Computed values

With r2SCAN+rVV10, we obtain for the ligand transfer O* + NbF5 → O-NbF4* + F*, which hands F to a top Hf atom (originally bonded to 5 O) on clean surface of amorphous HfO2 (1.19 nm² slab cell) (remark: one patch of a glass that a learned potential made) a length of the new F-Hf bond in the product of 1.92 Å and a length of the new Nb-O bond in the product of 1.90 Å.